compound & symmetry & system & method & result \\
\hline
GaS & R-3m & Cu substituting for Ga, 1 in 14 & r2SCAN+D3(BJ) & substitutional energy 1.72 eV \\
trigonal Ti$_2$SiMoC$_4$ & P3m1, #156 & Sb$_\text{Si}$ (site 1 of 2), substituted fraction x = 1/6 & GGA-PBEsol & substitutional energy 2.05 eV \\
TaNiGe & Pnma & (100) surface, 6.2 Å film & HSE & calculated bandgap energy 0.00 eV \\
Hf$_3$Ti$_2$Se$_{10}$ & - & In$_\text{Hf}$ (site 2 of 2) in a sheet, substituted fraction x = 1/6 & HSE & work function Φ 6.12 eV \\